Calculated properties

Task: estimate the r2SCAN+D3(BJ) result for trigonal ordered HfS1.5Te0.5 (P3m1) (in the Pt2S3Te lattice).
Answer: mean nearest-neighbour (NN) spacing 2.537 angstrom and ⟨d⟩ from the Hf site to its 6 NNs 2.566 angstrom

Task: estimate the HSE06 result for In6AlAs6P (R3m) (-3% biaxial strain in the (0001) plane, other dimensions held).
Answer: mean nearest-neighbour (NN) spacing 2.525 angstrom, minimum distance from As to its nearest neighbors 2.488 angstrom and longest As–X distance (X = first-shell neighbor) 2.612 angstrom

Task: estimate the r2SCAN+D3(BJ) result for monoclinic SnNbS2Se2 (C2/m) (+1.5% shear, axes [010] and [001]).
Answer: mean nearest-neighbour (NN) spacing 2.556 angstrom, minimum distance from Nb to its nearest neighbors 2.491 angstrom and longest Nb–X distance (X = first-shell neighbor) 2.606 angstrom

Q: What does HSE06+D3 give for monoclinic C6Br4O6Ru2 (C2/m) (+2.4% shear, axes [100] and [010])?
A: The mean nearest-neighbour (NN) spacing is 1.536 angstrom, the minimum distance from O to its nearest neighbors is 1.136 angstrom and the longest O–X distance (X = first-shell neighbor) is 1.138 angstrom.

Q: What does r2SCAN give for trigonal Al2Pd4Mg3 (P-3m1) (in the Mg3Pd4Hg2 lattice)?
A: The mean nearest-neighbour (NN) spacing is 2.665 angstrom and the ⟨d⟩ from the Al site to its 14 NNs is 2.967 angstrom.

Q: What does r2SCAN give for trigonal Sn3Ni2Co (P-3m1) (in the CoNi2Al3 lattice)?
A: The mean nearest-neighbour (NN) spacing is 2.467 angstrom and the ⟨d⟩ from the Sn site to its 8 NNs is 2.470 angstrom.

Q: What does HSE06 give for trigonal Zn2CdSe2Te (P3m1) (in the MgZn2Se2Te lattice)?
A: The mean nearest-neighbour (NN) spacing is 2.529 angstrom and the ⟨d⟩ from the Cd site to its 4 NNs is 2.656 angstrom.

Q: What does r2SCAN give for monoclinic HgMg2O3 (P2/m) (in the Mg2CdO3 lattice)?
A: The mean nearest-neighbour (NN) spacing is 2.154 angstrom and the ⟨d⟩ from the Hg site to its 6 NNs is 2.294 angstrom.